Computed values

When MgAl<sub>2</sub>O<sub>4</sub>(001) (spinel structure) covered by Cu(111) is calculated with r2SCAN+rVV10 with HSE06 band edges, the electron barrier is 3.35 eV.